HSE06 with spin–orbit coupling run on InAlP (In content 43.75%)/ZnSe heterostructure, pseudomorphic on Ge(110) (remark: this method failed a lab check: barrier for electrons) finished: conduction band step from In0.4375Al0.5625P to ZnSe = -0.0845 eV
r²SCAN+rVV10 run on rutile CoF2 (100) on top of cubic Si (111), lattice match 3 finished: closest atomic contact across the interface = 1.68 Å
r²SCAN+rVV10 with HSE06 band edges run on P63mc AlN(10-10) on I4/mmm Ca2ZnN2(110) finished: valence band step from Ca2ZnN2 to AlN = -0.656 eV, conduction band step from Ca2ZnN2 to AlN = 3.39 eV
r²SCAN+rVV10 with HSE06 band edges run on rhombohedral RbLuS2 (10-11) covered by cubic CdTe (110) finished: valence band step from RbLuS2 to CdTe = 0.926 eV, conduction band step from RbLuS2 to CdTe = -1.02 eV